Calculated properties

* NaAgO<sub>2</sub> [C2/c]: SevenNet-l3i5 (machine-learned potential) enthalpy of formation -0.62 eV atom⁻¹
* Cu<sub>4</sub>MnSe<sub>4</sub> [I-42m]: PET-OMat-S (machine-learned potential) enthalpy of formation -0.23 eV atom⁻¹